Task: estimate the MPB, on r2SCAN with the gap of HSE06 result for CuGaSi₂P₄ in #82.
Answer: minimum waveguide pitch (two guides, λ = 1550 nm) 1079 nm

Task: estimate the MPB, on r2SCAN+rVV10 with the gap of HSE06 result for In₂TeSe₄ in #87.
Answer: minimum waveguide pitch (two guides, λ = 1550 nm) 1063 nm

Task: estimate the MPB, on r2SCAN+rVV10 with the gap of HSE06 result for Hg3Se2S in C2.
Answer: minimum waveguide pitch (two guides, λ = 1550 nm) 1168 nm

Q: What does MPB, on r2SCAN+rVV10 with the gap of HSE06 give for In₄Te₇Se₃ in #10?
A: The minimum waveguide pitch (two guides, λ = 1550 nm) is 876 nm.

Q: What does MPB, on r2SCAN with the gap of HSE06 give for AgCuZnSiTe₄ in #7 (gap: HSE06, wavelength: 1550, height: 310)?
A: The minimum waveguide pitch (two guides, λ = 1550 nm) is 1218 nm.

Task: estimate the MPB, on r2SCAN+rVV10 with the gap of HSE06 result for W₄B₄Se₁₁S in #164.
Answer: minimum waveguide pitch (two guides, λ = 1550 nm) 1020 nm

Task: estimate the MPB, on r2SCAN with the gap of HSE06 result for CuGaGeSiAs₂P₂ in #1.
Answer: minimum waveguide pitch (two guides, λ = 1550 nm) 958 nm